Compound; Symmetry; Case; Method; Remark; Result
Ni2Ru; P2/m; -; GGA-PBEsol; -; enthalpy of formation 0.1 eV atom⁻¹
Mg4SiGe3N8; P-4; -; HSE; -; volume per atom 11 A^3/atom
FePdNi; Ama2; -; r²SCAN; -; "density of states within about 0.2 eV of the Fermi energy 0.535 states/eV per atom; spin polarization near EF -54.59 %; maximum spin magnetic moment on a single atom 3.180 Bohr magnetons"
radium oxide (RaO); P63/mmc; -; MS0; -; electron band mass 0.25 m0
Ba2InO4; I4/mmm; -; r²SCAN; -; enthalpy of formation -2.3 eV atom⁻¹
NaCuC2; P4/mmm; -; DFT-LDA; -; electron band mass 0.36 m0
CoRuP2; P21/m; [010] axis strained uniaxially by +0.5%; r²SCAN; -; "a-axis lattice constant 5.189 Å; unit cell dimension b 3.348 Å; lattice parameter c 5.786 Å; density 7.334 g/cc; average nearest-neighbor distance 2.260 Å; minimum first-shell coordination distance d_min of Co 2.226 Å"
Sn4Se3Te; -; freestanding sheet, isotropic in-plane strain of +0.75%; r²SCAN; doubtful; electron band mass 0.18 m0
Nb4Ge3; I4/mmm; fixed Nb4Sn3 cell; rMS-RPBEl; -; density of states within about 0.2 eV of the Fermi energy 0.745 states/eV per atom
EuCuSF; P4/nmm; [001] axis strained uniaxially by -1%; DFT-LDA; -; total magnetic moment per atom 1.8 Bohr magnetons per atom
WPd8; I4/mmm; -; GFN1-xTB (tight binding); -; "Hill shear modulus 46.42 GPa; Hill-averaged Young's modulus 126.7 GPa; c11 216.2 GPa; c12 114.2 GPa; c13 135.5 GPa; c33 198.2 GPa"
NaPbLaBr6; P3; -; GGA-PBEsol; -; "c33 49.37 GPa; c44 21.79 GPa; isotropic Poisson ratio (VRH) 0.311; polycrystalline longitudinal sound velocity 3.157 km/s; isotropic aggregate VS 1.653 km/s; ΘD (elastic) 181.2 K"